Simulation summary

Compound	Space group	System	Functional	Remark	Result	lab value
Ge2Si3	No. 12	-2% biaxial strain parallel to (001)	PET-MAD-S 1.6 (machine-learned potential)	-	energy relative to the unstrained structure 8.261 meV/atom; half-trace of the in-plane stress tensor (compression negative) -3.246 GPa	-
KYCdN2	No. 115	-	PET-MAD-S 1.6 (machine-learned potential)	-	formation energy -0.49 eV per atom	-
Th2SbPTe2	No. 115	-	PBEsol	-	near-Fermi-level density of states (DOS, window half-width ≈ 0.2 eV) 0.409 states/eV per atom	-
InGaAlP3	No. 8	P = 4 GPa	HSE06@PBE	-	calculated Eg (direct) 2.369 eV	-
silver(I) carbonate (Ag2CO3)	No. 11	strained +3.6% in shear between [100] and [010]	PBE	-	mean nearest-neighbour distance 1.604 angstrom; shortest O nearest-neighbour distance 1.295 angstrom; maximum first-shell bond length around oxygen 1.313 angstrom	-
IrNiGeSi	No. 11	-	PBE	-	formation energy -0.47 eV per atom	-
Cu2ZnO4	I41/amd	+2% biaxial strain in the (110) plane	CHGNet 0.3.0 (machine-learned potential)	-	energy relative to the unstrained structure 0.586 meV/atom; half-trace of the in-plane stress tensor (compression negative) 0.303 GPa	-
Fe7CoMnNi5	No. 99	-	MACE-MPA-0 (machine-learned potential)	-	V/N 11.4 Å^3/atom	-
yttrium monotelluride (YTe)	No. 187	-	SCAN	-	near-Fermi-level density of states (DOS, window half-width ≈ 0.2 eV) 1.291 states/eV per atom; average vF 2.838 10⁵ m/s	-
Ag3Cu3Sn2	No. 25	-1% biaxial strain parallel to (001)	PET-OMat-S (machine-learned potential)	-	energy relative to the unstrained structure 0.768 meV/atom; half-trace of the in-plane stress tensor (compression negative) -0.714 GPa	-
Al2PAs	No. 160	uniaxial strain ∥ [1-100]: -0.5%	PBEsol	without LO-TO splitting	maximum zone-center phonon frequency (no LO-TO splitting) 417 cm⁻¹	-
CeIr2Ga2	No. 139	-	LDA	doubtful	near-Fermi-level density of states (DOS, window half-width ≈ 0.2 eV) 1.252 states/eV per atom; degree of spin polarisation around EF 35.80 %	-
Ga4TeSe3	No. 156	uniaxial strain ∥ [0001]: -0.5%	PBEsol	-	electron effective mass m* 0.07 m_e	-
NaCoSiO4	No. 62	-	PBE+U	-	calculated E_CBM − E_VBM over the mesh k-points only (may exceed the true Eg, taken as 0 if below 0.1 eV) 1.30 eV	-
3C-SiC	F-43m	-	RPBE	-	directional harmonic mean hole mass ⟨1/mh*⟩⁻¹ 0.492 m_e	hole mass 0.45 m_e (3C)
SnHgBi4Te8	-	nanosheet	HSE06@PBE	-	calculated band gap 0.64 eV	-
ScIn2N3	Cmc21	+0.5% uniaxial strain along [001]	HSE06	-	calculated band gap 2.54 eV	-
zinc-blende SiGe	No. 216	+0.8% biaxial strain parallel to (110)	MS2	-	energy relative to the unstrained structure 1.936 meV/atom; half-trace of the in-plane stress tensor (compression negative) 1.613 GPa	-
Ru3Si	Fm-3m	-	SevenNet-l3i5 (machine-learned potential)	-	V/N 13.6 Å^3/atom	-
rubidium aluminate (RbAlO2)	No. 227	lattice parameters set to KAlO2 values	PBE	-	electron effective mass m* 0.39 m_e	-
geikielite (magnesium metatitanate)	-	uniaxial strain ∥ [11-20]: -2%	PBEsol	doubtful: the k-points may have missed a band edge, or a crossing of bands	electron effective mass m* 3.25 m_e	-
Ti4S7Se	No. 156	lattice parameters set to Sn4S7Se values	r²SCAN+D3(BJ)	-	mean nearest-neighbour distance 2.495 angstrom; mean bond length between the Ti site and its 6 nearest neighbours 2.501 angstrom	-
Ti2Sn3O10	No. 65	-	PBE	-	lowest ω_opt(Γ) (< 0 if imaginary) 62.46 cm⁻¹	-
GaB2N3	No. 156	-	HSE06	-	calculated band gap 3.64 eV	-
Sn2S2SeTe	No. 156	P3m1 atomic arrangement with 20% mixed pairs	PBE+D3(BJ)	-	formation energy -0.34 eV per atom	-
Ti2PtSe2Te4	No. 156	under uniaxial strain of -4.5% in the [11-20] direction, other dimensions fixed	rev-vdW-DF2	-	mean nearest-neighbour distance 2.636 angstrom; shortest Se nearest-neighbour distance 2.551 angstrom; maximum first-shell bond length around selenium 2.596 angstrom	-
BaSrTi2O6	Cm	+1% uniaxial strain along [100]	rigid-ion Morse (force field)	doubtful	energy relative to the unstrained structure 0.947 meV/atom; uniaxial tensile stress (negative in compression) 2.386 GPa	-
MnPtCuNi5	No. 47	-	SevenNet-0 (machine-learned potential)	-	bulk modulus B 175 GPa	-
tellurium diiodide (TeI2)	No. 136	-	LDA	doubtful	electron effective mass m* 0.58 m_e	-
ZrTi2O6	No. 5	-	PW91	-	calculated band gap 3.80 eV	-
CdZnS2	No. 186	-1% biaxial strain parallel to (10-10)	PBEsol	-	lattice parameter c 12.93 angstrom; density 4.625 g/cm^3; mean nearest-neighbour distance 2.363 angstrom; shortest S nearest-neighbour distance 2.304 angstrom; maximum first-shell bond length around sulfur 2.500 angstrom; perpendicular strain ε⊥ along the (10-10) normal 1.033 %	-
InGa3O6	No. 8	P = 12 GPa	PBEsol	-	maximum first-shell bond length around indium 2.330 angstrom; volumetric strain -12.30 %	-